B2As (C2/m) by HSE => calculated minimum vertical gap between the valence and conduction bands 2.54 eV
LiLa(CN2)2 (P21/m) by r2SCAN, of the electrons alone => RI 1.972, n_max − n_min 0.621
MnFeSi (Pnma) by r²SCAN => highest magnetic moment on any atom 3.14 μ_B, spontaneous magnetization 1.60 T, unsigned degree of spin polarisation at EF 42 %, min(E_non-FM) − EFM 129 meV per magnetic atom
Mg3Co2H12 (P-4m2) by r²SCAN => calculated energy band gap 2.8 eV
NaLaEuF6 (P3) by r²SCAN => V/N 14 Å3/atom
CsCrFeP2 (I-4m2) by GGA-PBEsol => density 4.89 g cm⁻³, total DOS at the Fermi energy 0.66 per eV per atom
Lu2Se3 (P21/m) by r2SCAN+rVV10 => total magnetic moment per atom 0.0 μB/atom
KVBr3 (P63/mmc) by r2SCAN+U+rVV10 => V/N 29 Å3/atom
CrVO4 (Cc) by r2SCAN+U => highest magnetic moment on any atom 2.34 μ_B, spontaneous magnetization 0.58 T, min(E_non-FM) − EFM 8 meV per magnetic atom; vs experimental value: CrVO4 (CrVO4 type, Cmcm): ordered moment 2.1 μB (for Cr, neutron diffraction)
Fe2Hf3Ta2O13 (C2/m) by GGA-PBE => density 7.36 g cm⁻³, energy relative to competing phases 125 meV/atom, E_coh 6.94 eV per atom
VPt8 (I4/mmm) by GGA-PBE => density 19.43 g cm⁻³, energy relative to competing phases -69 meV/atom, E_coh 5.80 eV per atom, total DOS at the Fermi energy 1.09 per eV per atom
Cs2PdCl4 (I4/mmm) by HSEsol => total magnetic moment per atom 0.0 μB/atom